Computed values

[PBEsol on HSE06 geometries] wurtzite AlN, pair made of a scandium atom occupying an aluminum lattice site and a titanium atom occupying an aluminum lattice site (Sc_Al–Ti_Al), charge -1, spin 1, about Cs symmetry, nucleus: Al with 4 N at 1.85 to 1.92 Å, 3.27 Å from the atom with the most spin, mean of 2 alike (remark: the isotropic part lacks core polarization): isotropic ²⁷Al HFCC = 3.05 MHz, ²⁷Al anisotropic hyperfine constant b (A∥ = a + 2b) = 0.28 MHz
[PBEsol ΔSCF on r²SCAN+rVV10 geometries] clean, symmetrically dimerized (2×1) diamond(100) surface, Cl atom (bonded to Hf, and to C of the surface) of intact adsorbed HfCl4, coverage 0.99 per nm² (remark: its lab check passed, but had no case like this; a lower magnetic state wasn't used): Cl 2p3/2 binding energy (referenced to the vacuum level of the adsorbate-free surface, calibrated to one measured line) = 205.78 eV
[r²SCAN-D4//ωB97X-D3(BJ)] oxidative addition Co(CH2CHCH2)(CO)2(g) + H2O(g) → CoH(CH2CHCH2)(OH)(CO)2(g) (remark: the same calculation in ωB97M-V missed its lab check on transition metals' reaction enthalpies; a species has a lower, rearranged form; the path may end in a higher isomer of the product): enthalpy of reaction at 298 K = 58.1 kJ mol⁻¹
[r²SCAN+rVV10] 3-atom Sb cluster on TiN(111) capped by 1 ML F occupying the N sites of the following layer, lowest heaped or upright form (remark: an idealized termination): r_min(Sb-Sb) within the cluster = 2.70 angstrom, shortest distance to a surface F atom = 3.51 angstrom, total Bader charge of the cluster = 0.07 e, μ_spin(cluster), Hirshfeld = 0.9 μB, energy to detach the cluster from the support with its shape held frozen (positive if bound) = 0.38 eV
[DD-r²SCAN] cubic ZnTe, pair made of a phosphorus atom occupying a tellurium lattice site and hydrogen in an interstitial position (P_Te–H_i), in its lowest form at each charge (remark: the pair may not be bound; not checked against measurements): (0/2-) thermodynamic transition level above the valence band edge = 1.97 eV, pressure coefficient of the energy separation from the VBM up to the (0/-2) level = -26 meV/GPa, pressure dependence of the (0/-2) level depth below EC, d(EC − ET)/dP = 132 meV/GPa
[r²SCAN-D4//ωB97X-D3(BJ)] the gas-phase ligand exchange Zr(N(CH3)2)4 + SiH2Cl2 → Zr(N(CH3)2)3Cl + SiH2ClN(CH3)2 (remark: not checked against measurements): enthalpy of reaction at 298 K = -99.7 kJ mol⁻¹
[rev-vdW-DF2] Al(C2H5)3_ad on the RhAl(110) facet terminated by both Al and Rh and already bearing Cl adatoms at an areal density of 5.9 nm⁻², 1.01 nm² cell (remark: this method missed its lab check on clean surfaces; the layer rearranges into a higher form than its reference, and a lower one may exist; it may split as it lands; it binds differently on the clean surface): change in adsorption energy relative to the clean surface (positive = weaker binding) = 0.67 eV
[DFT (r2SCAN)] Ir (Fm-3m, #225), decohesion at a (111) layer of interstitial oxygen atoms, 3.91 O per nm² or 1 per 4 primitive cells of the plane, neutral cell, cut between atomic planes 2.22 Å apart, with O on the relaxed surface after cleaving: q_Bader(O) = -0.81 e, minimum O-Ir distance = 2.044 angstrom, height h_O above the highest host surface atom = 1.26 angstrom
[HISS] rutile GeO2 (P42/mnm), Co on Ge's site, net spin 1 μB at charge 0 and 0 μB at charge -1 (remark: this method missed its lab check): acceptor ionization energy (0/-) = 1.35 eV, (0/-) thermodynamic transition level below the conduction band edge = 3.69 eV
[harmonic transition-state theory on rev-vdW-DF2] reaction AlI* + H* → Al* + HI* on Al/Cu-terminated θ-CuAl2(101) (remark: this method missed its lab check on barriers; only an estimate, as no saddle converged): log10 of the forward rate constant in s⁻¹ at 200 °C, per site at unit coverages = -5.1, log10 of the forward rate constant in s⁻¹ at 300 °C, per site at unit coverages = -1.9, log10 of the forward rate constant in s⁻¹ at 400 °C, per site at unit coverages = 0.4, log10(k_rev/s⁻¹) at 300 °C, per site at unit coverages = 10.2
[r²SCAN+rVV10 on rescaled PBEsol geometries] Co (Fm-3m, #225), atomic O_ads on the (111) face, unreconstructed, with the B step (close-packed, with a triangular microfacet), on the vicinal (332) surface with terraces 11.3 Å wide, one O per 7.3 Å of step (remark: this method missed its lab check; a single point with large forces left, so relaxing it would change the energy): energetic preference for the best step site over the best terrace site (positive for accumulation at steps) = 0.37 eV, ΔE_step per unit step length (O, terrace → step) = -50 meV/Å, dilute-limit Boltzmann estimate of log10(best step site occupancy/best terrace site occupancy) at 25 °C = 6.3, dilute-limit Boltzmann estimate of log10(best step site occupancy/best terrace site occupancy) at 200 °C = 4.0, dilute-limit Boltzmann estimate of log10(best step site occupancy/best terrace site occupancy) at 400 °C = 2.8
[HSE06 on r²SCAN+rVV10 geometries] Ba-substituted m-phase ZrO2 (P21/c) with a Ba cation fraction of 6.25% and a compensating O-vacancy fraction of 3.12%, clamped to the polar phase's (111) plane at -2% biaxial strain, in its own lowest orientation, one quasi-random Zr30Ba2O62 cell (remark: not checked against measurements): film energy relative to the polar orthorhombic phase (Pca2_1) film = 20.0 meV per formula unit